Simulation summary

When PbSnS3 (space group Cmcm) is calculated with DFT-PBEsol (remark: doubtful), the static permittivity is 32.5. We ran LAK on V2Mn3Al (space group P4/mmm) (remark: doubtful) and found that its net moment is 0.75 μB per atom. We ran MACE-MPA-0 (machine-learned potential) on TiZr2N (space group Immm) (remark: without LO-TO splitting) and found that its top optical phonon is 513 cm⁻¹. When Ga4Al3NP6 (space group R3m) is calculated with DFT-r2SCAN, the mean electron mass is 0.25 electron masses. When Zr3Se2 (space group I4/mmm) (at 4.5 GPa) is calculated with MS-PBEl, the density of states within about 0.2 eV of the Fermi level is 0.411 states/eV per atom. We ran PBEsol+DMFT on MnMoP2 (space group P63/mmc) and found that its largest lasting moment of a d shell in the paramagnet is 1.268 μB, its largest instantaneous moment of a d shell is 2.222 μB and its mass enhancement of the quasiparticles is 2.904. We ran DFT-r2SCAN on Zr2Ni3Cu3 (space group R32) and found that its density is 8.345 g/cm³, its mean distance to the nearest neighbour is 2.486 Å, its lattice constant a is 7.121 Å, its lattice constant c is 7.465 Å and its mean distance from the Zr site to its 12 nearest neighbours is 2.707 Å. We ran DFT-PBEsol on NaIn3 (space group Pm-3m) and found that its volume is 24.7 Å³ per atom. When V3Mn4Si (space group Pmmm) is calculated with SOGGA (remark: doubtful: it includes the strain energy of another functional's geometry), the energy of formation is -0.21 eV per atom. When Mn2RuGa (C1b, F-43m) is measured, the saturation moment per atom is 0.1 μB (cubic film). When Mn2RuGa (space group P4/mmm) (at 8 GPa) is calculated with DFT-PBEsol, the net moment is 0.00 μB per atom. When UAuP2 (space group I4/mmm) is calculated with PET-OMat-S (machine-learned potential), the elastic constant C11 is 81.79 GPa, the elastic constant C12 is 199.9 GPa, the elastic constant C13 is 85.78 GPa, the elastic constant C33 is 141.0 GPa and the elastic constant C44 is 0.57 GPa. We ran DFT-HSE06 on WRh (space group Pmma) and found that its bulk modulus is 331 GPa. When Sc5In2N7 (space group C2/m) (C2/m order with 38% unlike pairs) is calculated with DFT-PBEsol, the volume is 11.6 Å³ per atom. When Au2InSn (space group Pmmn) (started as Pmmn) is calculated with r²SCAN-L, the volume is 23.2 Å³ per atom. When In4N2PSb (space group R3m) is calculated with r²SCAN+rVV10, the density is 6.132 g/cm³, the mean distance to the nearest neighbour is 2.335 Å, the lattice constant a is 3.567 Å, the lattice constant c is 47.19 Å and the mean distance from the In site to its first shell of neighbours is 2.264 Å. We ran DFT-r2SCAN on SiBiTe3 (space group R-3) (remark: doubtful: it includes the strain energy of another functional's geometry) and found that its energy of formation is -0.23 eV per atom. When K2BaIrO5 (space group Immm) (+1% biaxial strain in the (001) plane) is calculated with DFT-PBEsol, the density of states within about 0.2 eV of the Fermi level is 0.748 states/eV per atom, the energy relative to the unstrained cell is 1.937 meV/atom and the mean in-plane stress, positive in tension is 2.174 GPa. When SrHOBr (space group P63mc) is calculated with optB88-vdW, the volume is 20.2 Å³ per atom. We ran DFT-HSE06 on MnInSi (space group Pnma) and found that its energy of formation is 0.83 eV per atom. When Zr5TaGe4 (space group P4/m) (-2% biaxial strain in the (001) plane) is calculated with GAM (remark: doubtful: the k-mesh, or the interpolation on it, may be too coarse), the density of states within about 0.2 eV of the Fermi level is 0.624 states/eV per atom. We ran DFT-r2SCAN on MgMnO2 (space group P21/m) (+0.75% shear strain between [100] and [010]) and found that its net moment is 0.00 μB per atom. When Co2NiCu3 (space group P3m1) is calculated with EAM (force field), the elastic constant C44 is 46.07 GPa, the Poisson's ratio (Hill average) is 0.313, the longitudinal speed of sound in a polycrystal is 5.009 km/s, the transverse speed of sound in a polycrystal is 2.615 km/s and the elastic Debye temperature is 385.8 K. When Pt2Pd2Ni5 (space group C2/m) is calculated with EAM (force field), the volume is 12.5 Å³ per atom. We ran PET-OMat-S (machine-learned potential) on Na2InBiCl6 (space group R3) and found that its lowest optical phonon at the zone centre (negative if imaginary) is 43.86 cm⁻¹.